Li$_{22}$Be$_{10}$O$_{21}$ (C2) by DFT (r2SCAN) → net moment 0.0 μB/atom
Sc(TeO$_3$)(OH) (P2$_1$/m) by vdW-DF-cx → net moment 0.0 μB/atom
PdGe$_2$ (Cmce) by DFT (r2SCAN) → net moment 0.0 μB/atom
Pb$_2$AcBr$_2$F$_5$ (C2/m) by DFT (r2SCAN) → net moment 0.0 μB/atom